- La$_{2}$RhPd (Amm2): r2SCAN C$_{abs}$/V of a small sphere in water (400–700 nm) 15 μm²/μm³, C$_{abs}$/V of a small sphere in water (700–1350 nm) 5.4 μm²/μm³
- La$_{3}$MgBi$_{5}$ (P6$_{3}$/mcm): r²SCAN+rVV10 reflectance at a wavelength of 450 nm 50 %, reflectance at a wavelength of 550 nm 50 %, reflectance at a wavelength of 633 nm 50 %, reflectance at a wavelength of 650 nm 50 %
- TlScSnS3 (Cmcm): r²SCAN+rVV10 hole effective mass along the c axis 0.39 m_e, hole mass along the a-axis 2.4 m_e, b-axis hole effective mass 3.3 m_e
- Ca$_{2}$SnBi$_{5}$ (Cmmm), 119Sn Mössbauer resonance: r²SCAN+rVV10 δ(Sn) relative to CaSnO$_{3}$ or SnO$_{2}$ 2.80 mm/s, QS(Sn) -0.82 mm/s, Sn-site V$_{zz}$ 9.88 ×10²¹ V/m², Sn quadrupolar asymmetry parameter η$_{Q}$ 0.04
- Sc$_{2}$ZrP$_{3}$ (Pnma): r2SCAN average interband ε₂ between 800 and 2500 nm 9.7
- Ba$_{2}$ScNbS$_{6}$ (R$\bar{3}$m): r2SCAN slope of E$_{g}$ versus pressure -45.5 meV/GPa, theoretical volume deformation potential of the band gap a$_{V}$ 2.61 eV, theoretical change in the smallest direct energy gap per unit volumetric strain 2.61 eV, bulk modulus B 57.5 GPa
- ordered TiIn$_{0.2}$Ga$_{0.8}$ (P4/mmm): r2SCAN occupation n_3d per Ti atom 3.0, occupied Ti 3d band centre relative to E$_{F}$ -1.44 eV, occupation n_5s per In atom 1.0, occupied In 5s band centre relative to E$_{F}$ -6.48 eV, occupation n_5p per In atom 2.4, occupied In 5p band centre relative to E$_{F}$ -3.35 eV
- In$_{3}$O$_{3}$N (R$\bar{3}$m): r2SCAN occupation n_2p per N atom 4.2, occupied N 2p band centre relative to the VBM -1.74 eV